{"formula": "trigonal Te", "sg": "P3121", "case": "(10-11) surface, 12.8 Å film", "xc": "WC", "calculated band gap [eV]": 0.0, "measured": "bulk Te (P3121): band gap = 0.34 eV (direct)"}
{"formula": "zinc blende aluminum antimonide", "xc": "DFT-PBE", "calculated band gap [eV]": 1.2, "measured": "band gap = 1.62 eV (300 K)"}